According to r²SCAN, LaNdThAl6 (P6mm) has a volume of 24.3 Å³ per atom.
At the HSE06+D3 level, InOBr (Pmmn) shows a calculated least direct gap of 3.61 eV, a density of 5.63 g/cm³ and an energy above competing phases of 1 meV/atom.
According to r²SCAN+D4, cubic YOF (F-43m) has a density of 5.31 g/cm³ and an energy above competing phases of 47 meV/atom. Measurements on YOF (rhombohedral, R-3m) find a density of 5.23 g/cm³ (powder, X-ray density, X-ray diffraction).
At the r²SCAN level, BaTa2O11As2 (R-3c) shows a density of 5.86 g/cm³, an energy above competing phases of -15 meV/atom and a cohesive energy of 5.89 eV/atom.
At the r²SCAN level, the (100) antiperovskite InLa3C surface shows an adsorption energy of whole H2 in r2SCAN of -0.13 eV.
At the PBE level, Au deposited on Pd(100) at 340 K and 0.2 ML/s shows a terrace barrier of 0.594 eV and a descent barrier of 0.502 eV.
According to HSE06 with PBE spin-orbit shift and PBE potential alignment, SiGe3 on SiGe at +2.2% strain, with Ga–Sb pairs (remark: positive if it keeps its carrier in the second material) has a valence band offset of 0.429 eV and a conduction band offset of -0.338 eV.
At the r²SCAN+rVV10 level, CaBaNa2As2 (P4/nmm) shows a density of 3.80 g/cm³, an energy above competing phases of 47 meV/atom and a cohesive energy of 3.15 eV/atom.
At the rev-vdW-DF2 level, Sc2NBr2 (R-3m) shows a calculated band gap of 0.00 eV.
At the LDA level, the (111) diamond surface with 2/3 ML F and 1/3 ML H coverage at a strain of +2% shows a grafting energy of 0.619 eV per site, an ionisation potential of 6.75 eV and an electron affinity of 2.76 eV.
According to r²SCAN, Al8Cu4Th (I4/mmm) has a formation energy of -0.30 eV per atom.
At the r²SCAN level, gunningite (ZnSO4·H2O) shows a formation energy of -1.43 eV per atom. As measured, it has a formation enthalpy of -1304.5 kJ/mol for ZnSO4(H2O) (298 K).
At the PBE level, the (111) Pa3Te surface (Pm-3m) shows a work function of 3.22 eV.
At the PBEsol level, HfO2: polar orthorhombic HfO2 with 2 Si and 2 H added, and 2 Hf removed, structure 3d1727 shows an energy from the start of -2.37 eV.
According to r²SCAN, Mg2CuIn (Fm-3m) has a formation energy of -0.03 eV per atom.
According to LDA, Ru3ThSi2 (P6/mmm) (compare: mixture) has a volume in LDA of 15.79 Å³ per atom and a formation energy in LDA of -0.743 eV per atom.